Simulation summary

## Mg2Au4SeS7 in P1
HSE06 results
density: 6.862 g/cm^3
average distance from each atom to its closest neighbor: 2.395 Å
a-axis lattice constant: 6.739 Å
b-axis lattice constant: 6.751 Å
c-axis lattice parameter: 7.669 Å
average bond length from Se to its 2 closest atoms: 2.469 Å

## Ca5Se4Te in I4/m
r²SCAN results
min. optical phonon freq. at Γ (imag. as negative): 79.48 cm^-1
average ε∞: 5.260
direction-averaged n(0): 2.293
optical anisotropy Δn (ne − no): -0.001

## Cu3AsSe4 in P-43m
PBEsol results
min. optical phonon freq. at Γ (imag. as negative): 59.98 cm^-1

## HfZrRu2Sb2 in No. 115, under uniaxial strain of +2.4% in the [110] direction, other dimensions fixed
r²SCAN results
average distance from each atom to its closest neighbor: 2.747 Å
shortest Hf nearest-neighbour distance: 2.741 Å
maximum first-shell Hf–neighbour separation r_max: 2.741 Å